DFT results

the reaction Hf(NH3)Br4* → Hf(NH2)Br4* + H* on Hf/N-terminated HfN(100) | rev-vdW-DF2 (remark: a much lower path may exist) | length of the breaking N-H bond in the transition state: 1.38 angstrom | transition-state imaginary-mode wavenumber with immobile slab atoms, sign dropped: 1464 cm^-1 | q$_{Bader}$(ads) at the TS: -0.77 e | zero-point vibrational energy correction to the forward reaction barrier: -0.16 eV